Rb2PdCl3Br (space group Amm2) by LDA → maximum zone-centre phonon frequency ω_max of the modelled cell 344.1 cm-1
Ti3RuCd2 (space group P4/mmm) by r2SCAN (remark: doubtful) → maximum zone-centre phonon frequency ω_max of the modelled cell 289.4 cm-1
strontium stannate (space group R-3) by PBEsol → maximum zone-centre phonon frequency ω_max of the modelled cell 594.8 cm-1
Pb2SnSTeSe (space group C2) by PBEsol (remark: doubtful: it relaxed to a cell whose proportions differ from the given one's by over 8%) → maximum zone-centre phonon frequency ω_max of the modelled cell 170.7 cm-1, alloy formation enthalpy from the Imm2 parent compounds Pb2SnSSe2 and Pb2SnSTe2 14.39 meV/atom
CaZnGa2Al (space group F222) by PET-MAD-S 1.6 (machine-learned potential) → maximum zone-centre phonon frequency ω_max of the modelled cell 292.5 cm-1
SeO3 (space group Pnna) by PBEsol → maximum zone-centre phonon frequency ω_max of the modelled cell 735.1 cm-1
In3Ga3Sb2As4 (space group Cm) by r2SCAN → maximum zone-centre phonon frequency ω_max of the modelled cell 243.2 cm-1
Sn2PtS6 (space group P-31m) by rev-vdW-DF2 → maximum zone-centre phonon frequency ω_max of the modelled cell 327.3 cm-1
Rb2PdCdHgCl8 (space group Cm) by PBEsol → maximum zone-centre phonon frequency ω_max of the modelled cell 341.5 cm-1
ZnGaAlO4 (space group I-4) by PBEsol → maximum zone-centre phonon frequency ω_max of the modelled cell 723.4 cm-1
CrAl2ScN (space group P4/mmm), fixed CrFe2ScN cell by r2SCAN (remark: doubtful) → maximum zone-centre phonon frequency ω_max of the modelled cell 650.6 cm-1
MgHg3Se4 (space group P-43m) by r2SCAN → maximum zone-centre phonon frequency ω_max of the modelled cell 272.6 cm-1, alloy formation enthalpy from the F-43m parent compounds MgSe and HgSe 12.82 meV/atom
WSTe (space group Pm) by r2SCAN+D3(BJ) → maximum zone-centre phonon frequency ω_max of the modelled cell 399.8 cm-1
SnGeSi6 (space group Pm) by r2SCAN → maximum zone-centre phonon frequency ω_max of the modelled cell 504.5 cm-1, alloy formation enthalpy from the P2/m parent compounds SnSi3 and GeSi3 3.077 meV/atom
RbIn2IBr2 (space group I4/mmm) by r2SCAN → maximum zone-centre phonon frequency ω_max of the modelled cell 118.2 cm-1
rock-salt TiN (space group Fm-3m) by PBEsol → maximum zone-centre phonon frequency ω_max of the modelled cell 565.0 cm-1, polycrystalline Poisson's ratio ν (Hill average) 0.222, polycrystalline longitudinal elastic wave velocity v_l 10.19 km/s, speed of sound (shear waves, polycrystal) 6.090 km/s, Debye temperature (elastic) 954.1 K [measured: Poisson's ratio = 0.25, longitudinal speed of sound = 9.4 km/s (Brillouin scattering), transverse speed of sound = 5.72 km/s (Brillouin scattering), Debye temperature = 636 K (B1, calorimetric, computed per mole of metal atoms, not per mole of all atoms, low-temperature specific heat)]